Within DFT-r2SCAN, an YbAgGa2(210) slab [No. 62] (remark: on (210), nearest to Ag and Ga) is found to have a ΔE‡_diss(H2*, r²SCAN) of 0.56 eV, a r2SCAN E_act for surface dissociation of H2 (gas-phase initial state) of 0.38 eV, a r2SCAN final-state (FS) energy of H2 split into neighbouring adsorbates of -0.45 eV and a transition-state (TS) energy for H2 splitting at the r2SCAN level of 0.38 eV.

a MnRh2Ga2Al2(01-15) slab [No. 166] was studied in DFT-r2SCAN (remark: on (01−15), next to Rh), where its ΔE‡_diss(H2*, r²SCAN) equals 0.09 eV and its transition-state (TS) energy for H2 splitting at the r2SCAN level equals -0.28 eV.

a Ni2Cu2Zn3Ge(212) slab [No. 59] was studied in DFT-r2SCAN (remark: on (212), next to Ni), where its ΔE‡_diss(H2*, r²SCAN) equals 0.06 eV and its transition-state (TS) energy for H2 splitting at the r2SCAN level equals -0.11 eV.

Within DFT-r2SCAN, a Rh4Pd4Zn6Te(001) slab [No. 99] (remark: on the Pd side of (001), next to Pd) is found to have a ΔE‡_diss(H2*, r²SCAN) of 0.25 eV, a transition-state (TS) energy for H2 splitting at the r2SCAN level of -0.30 eV and a r2SCAN final-state (FS) energy of H2 split into neighbouring adsorbates of -0.69 eV.